Relaxed structures from a DFT study of Be on In's site next to N on P's site in InP (F-43m)

They can include metastable forms and reference structures, such as a clean host or a free molecule. Learned potentials proposed many of the starting structures, and made any amorphous part.

A periodic cell (BeIn127NP127, charge -1), relaxed in DD-r2SCAN (10.3% exact exchange):
256
Lattice="-11.784 11.784 11.784 11.784 -11.784 11.784 11.784 11.784 -11.784" pbc="T T T"
In 9.103 11.92 -9.104
In 11.825 8.917 -8.907
P 7.486 13.224 -7.486
P 7.374 7.374 -7.374
P 13.244 7.396 -7.396
P 10.321 10.368 -7.439
In 5.967 11.798 -5.968
In 5.898 5.901 -5.898
In 11.787 5.914 -5.913
In 8.851 8.889 -5.948
P 4.461 13.25 -4.462
P 7.355 4.417 -4.417
P 13.258 4.431 -4.426
P 4.418 7.362 -4.419
P 10.304 7.393 -4.448
P 7.375 10.32 -4.434
In 11.784 2.953 -2.952
In 8.835 5.907 -2.965
In 5.898 8.842 -2.959
In 11.785 8.839 -2.951
In 2.971 11.788 -2.972
In 8.843 11.791 -2.95
In 5.892 14.737 -2.956
In 17.731 2.932 -2.895
In 2.945 5.878 -2.946
In 14.743 5.886 -2.941
In 2.925 17.711 -2.925
P 7.36 1.471 -1.473
P 13.255 1.475 -1.475
P 4.387 4.387 -1.461
P 10.307 4.429 -1.483
P 16.217 4.408 -1.464
P 1.472 7.358 -1.472
P 7.352 7.357 -1.474
P 13.261 7.361 -1.475
P 4.422 10.309 -1.478
P 10.308 10.308 -1.472
P 1.486 13.253 -1.487
P 7.362 13.261 -1.474
P 4.412 16.214 -1.48
P 1.452 19.188 -1.452
P 19.222 1.462 -1.415
P 1.22 1.335 -1.221
In 5.872 0.007 0.007
In 2.866 2.876 -0.042
In 8.835 2.948 -0.006
In 14.734 2.941 0.007
In 0.002 5.872 -0.002
In 5.869 5.871 -0.003
In 11.784 5.892 0
In 2.945 8.832 -0.001
In 8.83 8.831 -0.001
In 0.004 11.787 -0.004
In 5.891 11.783 0
In 2.945 14.735 -0.003
In -0.008 17.695 0.007
Be -0.318 0.318 0.318
P 1.22 -1.221 1.335
N -1.328 1.327 1.328
P 7.36 -1.473 1.471
P 13.255 -1.476 1.475
P 19.222 -1.416 1.462
P 4.392 1.47 1.47
P 10.312 1.477 1.477
P 16.214 1.472 1.473
P 1.415 4.345 1.462
P 7.362 4.416 1.475
P 13.258 4.422 1.477
P 4.39 7.336 1.479
P -1.473 7.353 1.473
P 10.31 7.364 1.475
P 1.475 10.312 1.475
P 7.354 10.301 1.476
P -1.477 13.256 1.477
P 4.419 13.259 1.474
P 1.472 16.207 1.471
P -1.471 19.175 1.47
In -0.137 2.68 2.68
In 17.731 -2.895 2.932
In 2.866 -0.042 2.877
In 8.835 -0.006 2.948
In 14.734 0.007 2.941
In 5.875 2.93 2.931
In 17.719 2.937 2.937
In -2.938 5.848 2.937
In 2.895 5.836 2.932
In -0.008 8.834 2.941
In 5.876 8.819 2.948
In 8.835 11.778 2.948
In 0.005 14.732 2.948
In 5.892 14.735 2.949
In -2.931 17.693 2.931
In 2.944 17.695 2.94
In 11.784 -2.953 2.953
In 11.78 2.959 2.959
In 8.835 5.891 2.951
In 14.739 5.891 2.954
In 11.786 8.838 2.951
In -2.96 11.787 2.959
In 2.952 11.783 2.953
P 1.415 1.462 4.345
P -1.441 4.297 4.297
P 7.356 -4.418 4.417
P 13.258 -4.427 4.431
P 4.387 -1.461 4.388
P 10.307 -1.483 4.429
P 16.217 -1.464 4.408
P 7.362 1.475 4.417
P 13.258 1.477 4.422
P 4.409 4.41 4.41
P 10.318 4.445 4.445
P 16.224 4.408 4.408
P -4.408 7.343 4.408
P 1.463 7.35 4.408
P 7.366 7.366 4.428
P 13.263 7.371 4.43
P -1.478 10.309 4.422
P 4.426 10.31 4.432
P 10.312 10.311 4.423
P -4.445 13.25 4.445
P 1.482 13.26 4.429
P 7.367 13.259 4.422
P -1.475 16.205 4.417
P 4.417 16.212 4.417
In -2.938 2.937 5.848
In 2.895 2.932 5.836
In -0.015 5.816 5.816
In 5.898 -5.898 5.901
In 11.787 -5.913 5.914
In 8.835 -2.965 5.907
In 2.945 -2.946 5.878
In 14.743 -2.942 5.886
In 0.002 -0.002 5.872
In 5.869 -0.003 5.871
In 11.784 -0.001 5.892
In 8.835 2.951 5.891
In 14.739 2.953 5.891
In -5.894 5.894 5.894
In 5.883 5.886 5.886
In 11.779 5.938 5.938
In -2.954 8.828 5.891
In 2.941 8.825 5.886
In 8.843 8.839 5.912
In -5.939 11.788 5.938
In 0 11.784 5.892
In 5.912 11.781 5.914
In -2.952 14.732 5.891
In 2.964 14.732 5.907
P 4.39 1.479 7.336
P -4.408 4.407 7.343
P -1.467 7.322 7.322
P 7.374 -7.374 7.375
P 13.244 -7.397 7.397
P 4.418 -4.419 7.362
P 10.304 -4.448 7.393
P 1.472 -1.472 7.358
P 7.352 -1.474 7.357
P 13.261 -1.475 7.362
P -1.473 1.472 7.354
P 10.31 1.475 7.365
P 1.463 4.408 7.35
P 7.366 4.428 7.366
P 13.263 4.43 7.372
P -7.37 7.369 7.37
P 4.421 7.365 7.365
P 10.333 7.437 7.437
P -4.431 10.304 7.372
P 1.474 10.306 7.362
P 7.396 10.323 7.397
P -7.438 13.234 7.437
P -1.476 13.257 7.365
P 4.448 13.263 7.393
In 5.898 -2.959 8.842
In 11.785 -2.951 8.839
In 2.945 -0.002 8.833
In 8.83 -0.001 8.832
In -0.008 2.941 8.834
In 5.876 2.948 8.819
In 11.786 2.951 8.838
In -2.954 5.891 8.828
In 2.941 5.886 8.825
In 8.843 5.911 8.839
In -0.005 8.812 8.812
In 5.906 8.838 8.838
In -2.952 11.781 8.838
In 2.951 11.782 8.839
In -5.912 14.724 8.839
In 11.825 -8.908 8.917
In 8.851 -5.948 8.889
In -5.927 8.859 8.859
In 8.907 11.742 8.917
In 11.737 8.984 8.984
In -8.985 11.831 8.984
P 7.375 -4.434 10.32
P 4.422 -1.478 10.309
P 10.308 -1.472 10.309
P 1.475 1.475 10.312
P 7.354 1.476 10.301
P -1.478 4.422 10.31
P 4.426 4.431 10.31
P 10.312 4.423 10.311
P -4.431 7.371 10.304
P 1.474 7.361 10.306
P 7.396 7.396 10.323
P -7.405 10.331 10.332
P -1.47 10.297 10.297
P 4.426 10.312 10.312
P 10.321 -7.439 10.369
P 10.448 10.563 10.563
In 8.907 8.917 11.742
In 5.967 -5.968 11.798
In 2.971 -2.972 11.788
In 8.843 -2.95 11.791
In 0.004 -0.005 11.787
In 5.891 0 11.784
In 8.835 2.948 11.778
In -2.96 2.959 11.788
In 2.952 2.953 11.783
In -5.939 5.938 11.788
In 0 5.892 11.784
In 5.912 5.914 11.781
In -2.952 8.838 11.781
In 2.951 8.839 11.782
In -8.985 8.984 11.831
In -0.003 11.779 11.78
In 5.911 11.781 11.782
In 9.103 -9.104 11.921
P 7.486 -7.487 13.224
P -4.445 4.445 13.25
P -7.438 7.437 13.234
P 4.461 -4.462 13.25
P 1.486 -1.487 13.254
P 7.362 -1.475 13.261
P -1.477 1.477 13.256
P 4.419 1.473 13.259
P 1.482 4.429 13.26
P 7.367 4.422 13.259
P -1.476 7.364 13.257
P 4.448 7.393 13.263
In 5.892 -2.956 14.738
In 2.945 -0.003 14.735
In 0.005 2.948 14.732
In 5.892 2.948 14.735
In -2.952 5.891 14.733
In 2.964 5.907 14.732
In -5.912 8.839 14.724
P 4.412 -1.48 16.214
P 1.472 1.471 16.207
P -1.475 4.416 16.206
P 4.417 4.417 16.212
In 2.925 -2.925 17.711
In -0.008 0.007 17.695
In -2.931 2.93 17.693
In 2.944 2.94 17.696
P 1.452 -1.453 19.188
P -1.471 1.47 19.176

A periodic cell (BeIn127NP127, charge +2, net moment 1 μB), relaxed in r2SCAN:
256
Lattice="-11.8135 11.8135 11.8135 11.8135 -11.8135 11.8135 11.8135 11.8135 -11.8135" pbc="T T T"
In 8.887 11.815 -8.888
P 10.347 10.321 -7.408
P 7.4 13.288 -7.401
In 5.908 5.908 -5.908
In 17.71 5.911 -5.91
In 8.869 8.856 -5.921
In 14.754 8.859 -5.921
In 5.919 11.814 -5.92
In 11.793 11.804 -5.914
In 8.843 14.76 -5.893
In 5.908 17.713 -5.908
P 7.38 4.43 -4.428
P 4.434 7.391 -4.435
P 10.338 7.38 -4.437
P 16.234 7.388 -4.438
P 7.394 10.335 -4.443
P 13.282 10.337 -4.441
P 4.439 13.284 -4.44
P 10.335 13.289 -4.432
P 7.377 16.244 -4.423
P 4.425 19.185 -4.426
In 8.871 5.907 -2.957
In 14.764 5.906 -2.959
In 5.913 8.876 -2.961
In 11.813 8.857 -2.961
In 2.959 11.82 -2.959
In 8.863 11.808 -2.957
In 5.91 14.753 -2.953
In 2.963 17.674 -2.963
In 5.953 2.944 -2.935
In 17.724 2.947 -2.943
In 11.82 2.954 -2.949
In 2.941 5.972 -2.942
P 7.411 1.477 -1.47
P 13.293 1.478 -1.472
P 10.34 4.433 -1.477
P 16.244 4.43 -1.478
P 4.438 4.454 -1.507
P 1.48 7.442 -1.48
P 7.393 7.394 -1.49
P 13.288 7.382 -1.482
P 4.441 10.348 -1.482
P 10.339 10.333 -1.481
P 1.479 13.284 -1.479
P 7.391 13.285 -1.479
P 4.436 16.221 -1.473
P 1.483 19.127 -1.484
P 19.212 1.481 -1.45
In 11.819 0.002 0.004
In 17.727 -0.009 0.021
In 8.88 2.967 0.014
In 14.77 2.952 0.001
In 5.94 5.948 0.013
In 11.817 5.91 0
In 17.686 5.931 -0.002
In 0.009 5.996 -0.01
In 2.971 8.899 0.014
In 8.868 8.866 0.003
In 14.752 8.865 -0.008
In 0 11.818 0
In 5.917 11.818 0.002
In 2.953 14.752 0.005
In 8.858 14.766 -0.004
In -0.01 17.679 0.01
In 5.901 17.7 0.006
In 2.9 20.603 0.022
Be -0.086 23.108 0.085
In 3.224 3.249 0.317
N -0.416 0.957 0.415
P 1.371 22.138 1.34
P 7.373 -1.483 1.481
P 4.428 1.423 1.502
P 10.339 1.476 1.48
P 16.246 1.476 1.478
P -1.465 1.594 1.465
P 7.375 4.428 1.481
P 13.288 4.427 1.473
P 1.443 4.507 1.511
P -1.487 7.407 1.487
P 4.438 7.403 1.482
P 10.331 7.378 1.477
P 16.223 7.4 1.483
P 7.39 10.337 1.479
P 13.276 10.335 1.475
P 1.481 10.351 1.489
P -1.478 13.288 1.478
P 4.435 13.282 1.482
P 10.333 13.289 1.474
P 1.48 16.222 1.485
P 7.385 16.234 1.483
P -1.482 19.156 1.482
P 4.427 19.178 1.479
In 2.814 -0.047 2.887
In 8.86 -0.002 2.947
In 14.765 5.896 2.946
In 0.005 20.65 2.919
In 5.878 -2.952 2.954
In 14.77 -0.005 2.95
In 17.706 2.946 2.97
In -0.006 3.047 3.034
In 5.926 2.953 2.987
In 11.817 2.952 2.955
In -2.968 5.94 2.968
In 8.859 5.911 2.965
In 2.975 5.973 3.006
In 0 8.883 2.962
In 5.922 8.875 2.971
In 11.804 8.858 2.95
In -2.951 11.812 2.95
In 2.968 11.816 2.974
In 8.867 11.811 2.953
In 0.001 14.754 2.962
In 5.903 14.762 2.956
In -2.961 17.697 2.96
In 2.949 17.703 2.96
P 7.369 -4.424 4.425
P 13.303 -4.42 4.421
P 4.368 -1.46 4.38
P 10.335 -1.476 4.423
P 16.256 -1.478 4.42
P 1.449 1.481 4.414
P 7.381 1.459 4.435
P 13.293 1.472 4.422
P 4.425 4.432 4.432
P 10.33 4.421 4.428
P 16.236 4.431 4.436
P -4.444 7.404 4.444
P 7.388 7.389 4.444
P 13.27 7.362 4.418
P -1.481 10.346 4.441
P 10.332 10.33 4.44
P -4.425 13.301 4.425
P 1.482 13.286 4.441
P 7.378 13.273 4.432
P -1.477 16.232 4.436
P 4.432 16.234 4.436
P -4.429 19.188 4.429
P 1.473 19.191 4.419
P -1.511 4.48 4.474
P 1.467 7.413 4.456
P 4.451 10.344 4.456
In 11.8 -5.866 5.873
In 8.842 -2.939 5.891
In 14.774 -2.938 5.9
In 5.861 -0.009 5.879
In 11.811 0.005 5.896
In 2.943 2.947 5.902
In 8.857 2.949 5.91
In 14.767 2.94 5.904
In 0.001 5.931 5.941
In 5.91 5.911 5.917
In 11.807 5.886 5.912
In 14.768 8.808 5.871
In -2.952 8.866 5.913
In 2.966 8.877 5.93
In 8.859 8.862 5.935
In -5.874 11.802 5.874
In 0.008 11.814 5.915
In -2.946 14.763 5.916
In 2.958 14.761 5.917
In 8.826 14.767 5.888
In 0.001 17.716 5.902
In 5.934 11.804 5.952
P 7.381 -7.381 7.388
P 13.32 -7.359 7.375
P 10.332 -4.41 7.375
P 7.358 -1.47 7.362
P 13.295 -1.465 7.372
P 4.416 1.474 7.375
P 10.332 1.469 7.378
P 1.478 4.43 7.383
P 7.377 4.421 7.381
P 13.286 4.408 7.377
P -1.483 7.4 7.403
P 4.438 7.388 7.393
P 10.334 7.365 7.386
P -4.437 10.338 7.396
P 1.479 10.343 7.398
P 13.237 10.281 7.367
P 7.433 10.353 7.445
P 10.311 13.237 7.385
P -7.372 13.321 7.371
P -1.472 13.289 7.39
P 4.438 13.287 7.397
P 1.477 16.241 7.382
In 11.496 -8.565 8.589
In -8.556 11.471 8.556
In 8.807 -5.84 8.838
In 5.883 -2.937 8.847
In 11.8 -2.914 8.843
In 8.839 0.003 8.845
In 2.938 0 8.853
In 5.896 2.948 8.855
In 11.808 2.939 8.86
In -0.002 2.952 8.857
In -2.947 5.896 8.861
In 2.958 5.906 8.862
In 8.853 5.89 8.864
In -5.872 8.808 8.858
In 11.791 8.79 8.913
In 0.007 8.865 8.875
In 5.921 8.859 8.873
In -2.932 11.803 8.859
In 2.96 11.813 8.875
In 8.926 11.767 8.999
P 7.357 -4.401 10.346
P 4.415 -1.471 10.334
P 10.324 -1.462 10.332
P 1.472 1.477 10.334
P 7.372 1.473 10.331
P -1.473 4.427 10.339
P 4.431 4.428 10.336
P 10.328 4.409 10.334
P 1.482 7.382 10.339
P 7.394 7.377 10.34
P 4.441 10.337 10.345
P 10.302 -7.306 10.37
P -4.419 7.362 10.356
P -7.367 10.281 10.389
P -1.475 10.335 10.351
P 10.473 10.325 10.441
In 8.78 -8.767 11.819
In 8.851 -2.931 11.813
In -0.005 0.002 11.807
In 5.898 0 11.805
In 8.851 2.941 11.812
In 2.949 2.954 11.806
In 0 5.91 11.809
In 5.911 5.903 11.812
In 8.894 8.836 11.808
In -2.951 8.858 11.823
In 2.96 8.858 11.814
In -5.869 11.819 11.799
P 7.339 -7.334 13.324
P 7.373 -1.468 13.294
P 4.423 1.475 13.285
P 1.476 4.433 13.286
P 7.377 4.418 13.29
P -1.477 7.378 13.295
P 4.437 7.38 13.289
P 1.481 10.334 13.287
P 7.408 10.321 13.279
In 2.954 -0.011 14.746
In -0.015 2.967 14.746
In 5.9 -2.948 14.765
In 5.897 2.949 14.759
In -2.965 5.911 14.767
In 2.956 5.907 14.756
In -0.003 8.866 14.759
In 5.921 8.856 14.758
P 4.417 -1.475 16.25
P 1.47 1.477 16.215
P 4.428 4.43 16.246
P -1.482 4.428 16.252
In 0.014 0.006 17.682
In 2.935 2.944 17.674

A periodic cell (BeIn127NP127, charge -1), relaxed in r2SCAN:
256
Lattice="-11.8135 11.8135 11.8135 11.8135 -11.8135 11.8135 11.8135 11.8135 -11.8135" pbc="T T T"
In 9.127 11.95 -9.128
In 11.855 8.94 -8.931
P 10.347 10.394 -7.457
P 7.505 13.257 -7.506
P 7.392 7.393 -7.393
P 13.277 7.416 -7.416
In 8.873 8.911 -5.963
In 5.983 11.828 -5.983
In 5.912 5.915 -5.913
In 11.816 5.929 -5.928
P 10.33 7.411 -4.459
P 4.473 13.283 -4.473
P 7.374 4.428 -4.428
P 13.291 4.443 -4.438
P 4.429 7.38 -4.43
P 7.394 10.346 -4.445
In 11.814 2.961 -2.96
In 2.952 5.892 -2.953
In 8.857 5.922 -2.972
In 5.912 8.864 -2.966
In 11.814 8.861 -2.959
In 2.979 11.817 -2.979
In 8.865 11.821 -2.958
In 5.907 14.774 -2.963
In 17.776 2.94 -2.902
In 14.779 5.9 -2.949
In 2.932 17.755 -2.932
P 7.378 1.475 -1.476
P 13.288 1.479 -1.479
P 4.397 4.397 -1.464
P 10.333 4.44 -1.487
P 16.258 4.419 -1.468
P 1.475 7.376 -1.476
P 7.37 7.375 -1.478
P 13.294 7.38 -1.479
P 4.433 10.335 -1.481
P 10.334 10.334 -1.475
P 1.49 13.286 -1.491
P 7.38 13.294 -1.478
P 4.423 16.255 -1.483
P 1.455 19.236 -1.456
P 19.27 1.465 -1.419
P 1.22 1.335 -1.22
In 5.887 0.007 0.007
In 2.872 2.882 -0.042
In 14.771 2.948 0.007
In 8.857 2.955 -0.006
In 0.002 5.887 -0.002
In 5.883 5.885 -0.003
In 11.813 5.907 0
In 2.952 8.855 -0.001
In 8.852 8.853 -0.001
In 0.004 11.816 -0.004
In 5.906 11.813 0
In 2.953 14.772 -0.003
In -0.008 17.739 0.007
Be -0.315 0.315 0.315
P 1.22 -1.221 1.335
N -1.325 1.325 1.325
P 7.378 -1.477 1.475
P 13.288 -1.479 1.479
P 19.27 -1.419 1.466
P 4.402 1.474 1.474
P 10.337 1.48 1.481
P 16.255 1.476 1.477
P 1.419 4.356 1.466
P 7.38 4.427 1.479
P 13.291 4.433 1.481
P -1.477 7.372 1.477
P 4.401 7.354 1.483
P 10.336 7.383 1.479
P 1.479 10.338 1.479
P 7.373 10.327 1.48
P -1.481 13.289 1.481
P 4.43 13.292 1.477
P 1.476 16.248 1.475
P -1.474 19.224 1.474
In -0.137 2.686 2.686
In 17.776 -2.903 2.94
In 2.872 -0.042 2.883
In 14.771 0.007 2.948
In 5.889 2.938 2.938
In 17.764 2.944 2.945
In -2.945 5.862 2.945
In 2.902 5.85 2.94
In -0.008 8.856 2.948
In -2.938 17.737 2.938
In 2.951 17.74 2.947
In 11.814 -2.96 2.961
In 8.857 -0.006 2.955
In 11.809 2.967 2.967
In 8.857 5.906 2.958
In 14.776 5.906 2.961
In 5.891 8.841 2.956
In 11.816 8.86 2.959
In -2.967 11.817 2.967
In 2.959 11.812 2.961
In 8.858 11.808 2.956
In 0.005 14.769 2.955
In 5.907 14.772 2.956
P -1.444 4.307 4.307
P 7.374 -4.429 4.428
P 13.291 -4.438 4.443
P 4.397 -1.465 4.398
P 10.333 -1.487 4.44
P 16.258 -1.468 4.419
P 1.419 1.465 4.356
P 7.38 1.478 4.428
P 13.291 1.481 4.433
P 4.42 4.421 4.421
P 16.265 4.418 4.419
P -4.419 7.361 4.419
P 1.467 7.369 4.419
P 7.385 7.385 4.439
P 13.296 7.39 4.442
P -1.482 10.335 4.433
P 4.437 10.335 4.443
P 10.338 10.337 4.434
P 1.486 13.293 4.44
P 7.385 13.292 4.433
P -1.479 16.246 4.428
P 4.428 16.252 4.428
P 10.343 4.456 4.456
P -4.457 13.283 4.456
In -0.015 5.83 5.83
In 5.912 -5.913 5.916
In 11.816 -5.928 5.93
In 2.952 -2.953 5.892
In 8.857 -2.972 5.922
In 14.779 -2.949 5.901
In 0.002 -0.002 5.887
In 5.883 -0.003 5.886
In 11.813 -0.001 5.907
In -2.945 2.944 5.862
In 2.902 2.94 5.851
In 8.857 2.958 5.906
In 14.776 2.961 5.906
In -5.909 5.908 5.909
In 5.898 5.9 5.901
In 2.948 8.847 5.901
In -2.962 8.85 5.906
In 8.866 8.861 5.927
In 0 11.813 5.907
In 5.927 11.81 5.93
In -2.959 14.769 5.906
In 2.972 14.769 5.922
In 11.809 5.953 5.953
In -5.954 11.817 5.953
P -1.471 7.34 7.34
P 7.392 -7.393 7.393
P 13.277 -7.416 7.416
P 10.33 -4.46 7.412
P 4.429 -4.43 7.38
P 1.475 -1.476 7.376
P 7.37 -1.478 7.376
P 13.294 -1.479 7.38
P -1.477 1.476 7.372
P 4.401 1.483 7.354
P 10.336 1.478 7.383
P -4.419 4.418 7.362
P 1.467 4.419 7.369
P 7.385 4.439 7.385
P 13.296 4.441 7.39
P -7.389 7.388 7.388
P 4.433 7.384 7.384
P -4.442 10.33 7.39
P 1.478 10.332 7.38
P 7.415 10.349 7.416
P -1.479 13.29 7.383
P 4.459 13.296 7.412
P 10.359 7.457 7.457
P -7.457 13.267 7.457
In 5.891 2.955 8.841
In 2.948 5.9 8.847
In -0.005 8.834 8.834
In 11.855 -8.931 8.941
In 8.873 -5.963 8.911
In 5.912 -2.967 8.864
In 11.814 -2.959 8.861
In 2.952 -0.002 8.855
In 8.852 -0.001 8.854
In -0.008 2.948 8.856
In 11.816 2.958 8.86
In -2.962 5.906 8.85
In 8.866 5.926 8.862
In -5.942 8.881 8.881
In 5.921 8.86 8.861
In -2.959 11.81 8.86
In 2.958 11.812 8.861
In 8.93 11.771 8.941
In -5.927 14.76 8.862
In 11.766 9.008 9.008
In -9.008 11.86 9.008
P 7.394 -4.445 10.346
P 4.433 -1.482 10.335
P 10.334 -1.476 10.334
P 1.478 1.479 10.338
P 7.373 1.48 10.327
P -1.482 4.433 10.336
P 4.437 4.443 10.336
P 10.338 4.434 10.337
P -4.442 7.39 10.33
P 1.478 7.38 10.332
P 7.415 7.416 10.349
P -1.474 10.322 10.323
P 4.437 10.337 10.338
P 10.347 -7.457 10.394
P -7.424 10.357 10.358
P 10.478 10.593 10.593
In 5.983 -5.983 11.828
In 2.979 -2.98 11.817
In 8.865 -2.958 11.821
In 0.004 -0.005 11.816
In 5.906 0 11.813
In -2.967 2.967 11.817
In 2.959 2.961 11.813
In 8.858 2.956 11.808
In 0 5.907 11.813
In 5.927 5.929 11.81
In -5.954 5.953 11.818
In -2.959 8.86 11.811
In 2.958 8.861 11.812
In 8.93 8.94 11.772
In -0.003 11.809 11.809
In 5.926 11.811 11.811
In 9.127 -9.128 11.95
In -9.008 9.008 11.86
P 7.505 -7.506 13.257
P 4.473 -4.474 13.284
P 1.49 -1.491 13.287
P 7.38 -1.478 13.295
P -1.481 1.48 13.289
P 4.43 1.477 13.292
P 1.486 4.44 13.294
P 7.385 4.433 13.292
P -4.457 4.456 13.283
P -1.479 7.383 13.291
P 4.459 7.411 13.296
P -7.457 7.457 13.267
In 5.907 -2.963 14.775
In 2.953 -0.003 14.772
In 0.005 2.955 14.769
In 5.907 2.956 14.772
In -2.959 5.906 14.77
In 2.972 5.922 14.769
In -5.927 8.861 14.761
P 1.476 1.475 16.248
P -1.479 4.427 16.246
P 4.423 -1.484 16.255
P 4.428 4.428 16.253
In -0.008 0.007 17.739
In -2.938 2.938 17.737
In 2.951 2.947 17.74
In 2.932 -2.933 17.755
P 1.455 -1.456 19.237
P -1.474 1.474 19.224
